Calculated properties

Task: estimate the r2SCAN result for Y$_{2}$Ba$_{3}$O$_{6}$ [I4/mmm].
Answer: volume 19 A^3/atom